DFT results

| Crystal | Space group | Case | Theory | Remark | Computed energy band gap [eV] | experimental value |
|---|---|---|---|---|---|---|
| InGaSSe | R3m | - | r2SCAN0 | - | 2.46 | - |
| cubic SrSnO₃ | - | +3% biaxial (111) strain at constant perpendicular cell length | LDA (VWN) | - | 0.50 | unstrained SrSnO3 (perovskite, Pnma): optical gap 4.06 eV |
| Rh3Pb2S2 | R-3m | +1.6% biaxial strain in the (0001) plane | optB88-vdW | - | 0.00 | - |
| CoAgAl₅ | R3m, no. 160 | - | MVS | - | 0.00 | - |
| PbSiTeO₆ | P-6c2, no. 188 | - | PBEsol | - | 2.26 | - |
| SiSe3 | P21/m | - | r2SCAN+rVV10 | - | 0.00 | - |
| Cs₂CaSnO₄ | P2/m, no. 10 | - | HSE06 | - | 3.54 | - |
| ordered MoTa₀.₅Nb₀.₅As₃ | Cm, no. 8 | P = 6 GPa | HISS | - | 0.00 | - |
| Ir₂PtNi | P4/mmm, no. 123 | - | MS-PBEl | - | 0.00 | - |
| ordered VTiS₂.₅Se₁.₅ | Pm, no. 6 | - | PBEsol+DMFT | - | 0.00 | - |
| Mg2LaBiO6 | R3 | - | PBEsol | - | 1.36 | - |
| Pt3Rh2Al | Cmmm | - | r²SCAN | - | 0.00 | - |
| RuO₄ | C2/c, no. 15 | +2% biaxial (001) strain at constant perpendicular cell length | TM | - | 2.82 | - |
| Sr₂Ca₄SeTe₅ | C2/m, no. 12 | +2% strain applied along the [010] axis | PBEsol | - | 1.34 | - |
| Au₂SiSe₃ | Cc, no. 9 | - | r²SCAN | - | 1.34 | - |
| Na₂SrBe₂F₈ | R-3m, no. 166 | shear strain of +2.4% between the [11-20] and [1-100] directions | HSE06 | - | 9.39 | - |
| MgLaNi2Al2 | P-3m1 | - | LDA | - | 0.00 | - |
| orthorhombic WO₃ | Pbcn, no. 60 | - | r2SCANh | - | 2.62 | WO3 (γ, monoclinic I): band gap 2.6 eV (298 K) |
| C₂H₆N₁₀O₂ | P-1, no. 2 | P = 3 GPa | DD-r2SCANH | - | 5.83 | - |
| SrScF₅ | Immm, no. 71 | - | vdW-DF-cx | - | 6.44 | - |
| HfSnPtS₆ | P-31c, no. 163 | - | revPBE0 | - | 2.99 | - |
| VW₃Se₅Te₃ | P3m1, no. 156 | - | PBEsol+SOC | - | 0.00 | - |
| Mn₂Ni₃Au₃ | Pmmm, no. 47 | - | HISS | doubtful: it relaxed to a cell whose proportions differ from the given one's by over 8% | 0.00 | - |
| ZnIn₃AsSe₄ | P1, no. 1 | ordered P1 structure with 50% unlike-atom pairs | LAK | - | 1.62 | - |
| BaPb₃S₄ | Cmmm, no. 65 | - | TPSS | - | 0.99 | - |
| ordered CdGe₀.₅Si₀.₅N₂ | I-42m, no. 121 | - | vdW-DF-cx | - | 0.45 | - |
| zinc-blende HgSe | F-43m, no. 216 | same cell size and shape as CdSe | HSEsol | - | 0.00 | unstrained HgSe (F-43m): band gap 0.0 eV (zero-gap material) |
| AgH₄WNSe₄ | I-4, no. 82 | - | DD-RSH-CAM | - | 2.25 | - |
| CrS | P6₃/mmc, no. 194 | same cell size and shape as CrSe | MS0 | - | 0.00 | - |
| WRu | Pm-3m, no. 221 | same cell size and shape as TiRu | mBEEF | - | 0.00 | unstrained WRu (phase not stated): band gap 0 eV (a metal, no gap) |
| ordered Zr₀.₅Ti₀.₅N | C2/m, no. 12 | -4.5% strain applied along the [100] axis | MS2 | - | 0.00 | - |
| CdSnSSe | Pmm2 | on the lattice of PbSnSSe | rVV10 | - | 0.00 | - |